Q: What does r2SCAN+rVV10 give for MnMgCl4 [P2/m]?
A: The volume is 22.3 Å³/atom.